{"compound": "Te2SO7", "space_group": "Pmn21", "method": "r2SCAN+rVV10", "E_hull [meV per atom]": 16, "atomisation energy per atom [eV per atom]": 4.05, "theoretical density [g/cc]": 4.85, "formation energy with SOC [eV per atom]": -1.238, "observed": "density = 4.61 g/cm³ (calculated from X-ray cell)"}
{"compound": "RbZn(HSeO3)2Cl", "space_group": "P2/c", "system": "Rb vacancy, in the growth that favours it most", "method": "r2SCAN with HSE06 band edges", "remark": "further charges may be stable", "formation energy at the VBM for charge state 0 [eV]": 2.12, "formation energy at the VBM for charge state -1 [eV]": 3.40}
{"compound": "monoclinic HfO₂", "system": "H interstitial paired with substitutional Mg on the Hf site", "method": "PBE0", "(3−/−) charge transition level above the VBM [eV]": 5.11}
{"compound": "monoclinic Ni₃Se₄", "system": "(1 0 0) facet, outermost layer Ni, subsurface Se", "method": "DFT-r2SCAN", "workfunction [eV]": 5.63}
{"compound": "YbAgSi", "space_group": "P6̄2m, hexagonal", "system": "(101̄0) facet, outermost layer Ag, subsurface Si and, on the other side, outermost layer YbAgSi, subsurface Ag", "method": "DFT-r2SCAN", "avg. surface energy γs [J/m^2]": 1.32, "mean direction-averaged surface stress (tensile positive) [N/m]": 0.4}
{"compound": "GaAs", "system": "K interstitial", "method": "DFT-HSE06", "(0/+) charge transition level below the CBM [eV]": 0.00}
{"compound": "MnGaGe", "space_group": "P4/nmm, tetragonal", "system": "(1 0 0) facet, outermost layer MnGaGe, subsurface MnGaGe", "method": "DFT-r2SCAN", "outward displacement of the outermost Mn atoms relative to the slab centre [Å]": 0.07, "outward displacement of the outermost Ga atoms relative to the slab centre [Å]": -0.09, "outward displacement of the outermost Ge atoms relative to the slab centre [Å]": -0.02}
{"compound": "monoclinic ZrO2", "space_group": "P21/c", "system": "Al on Zr's site next to interstitial F", "method": "DFT-HSE06", "remark": "Al_Zr–F_i can rearrange into a lower defect; F_i can rearrange into a lower defect", "pairing energy (Al_{Zr} (q = -1) + Fᵢ (q = -1) → (Al_{Zr}–Fᵢ) (q = -2), energy released on pairing) [eV]": 0.14}